Calculated properties

Q: What does r2SCAN ΔSCF give for a Ga atom (neighbours O at 1.81, 1.83 and 1.85 Å; H at 1.64 Å; nearest metal Zn at 2.74 Å; 1.64 Å from the defect) at an O vacancy holding one H (charge -1; as H on metal; the missing O was bonded to 2 Ga and 1 Zn; nearest metals Ga at 1.8 Å, Ga at 1.9 Å, Zn at 2.4 Å, Zn at 3.1 Å and Zn at 3.3 Å) in InGaZnO4 (amorphous, low density, 5.24 g/cm³) (remark: not checked against measurements; a learned potential made the glass; metals trap two of the electrons, and in HSE06 such forms are almost never as stable as charge +1; without the cell's charged background, about 0.2 eV higher per unit of positive charge)?
A: The Ga 2p core-level binding energy shift relative to the Ga average in the defect-free film is 0.16 eV.